Simulation summary

trigonal HgMg$_{3}$SeTe$_{3}$ (P3m1) by r²SCAN → V/N 32 Å3/atom
wurtzite carborundum, [0001] axis strained uniaxially by -3% by mBEEF → strain-induced change in total energy 17.10 meV/atom, uniaxial stress σ (positive in tension) -17.78 GPa